Simulation summary

At the harmonic transition-state theory on RPBE//rev-vdW-DF2 level, C2H6(ads) → C2H5(ads) + H(ads) on the Mo(110) surface (remark: the reactant is unbound in this method, so this means little) shows a lg(k_fwd/s⁻¹) at 200 °C of 3.5, a lg(k_fwd/s⁻¹) at 300 °C of 4.9 and a lg(k_fwd/s⁻¹) at 400 °C of 5.9.
According to harmonic transition-state theory on RPBE//rev-vdW-DF2, the step NH* + O* → OH* + N* on the (10-15) facet of Ru has a lg(kf/s⁻¹) at 200 °C, site-normalised, unit coverages of 4.5, a lg(kf/s⁻¹) at 300 °C, site-normalised, unit coverages of 5.9, a lg(kf/s⁻¹) at 400 °C, site-normalised, unit coverages of 6.9 and a log10 of the backward rate constant in site⁻¹ s⁻¹ at 300 °C and unit coverages of 6.4.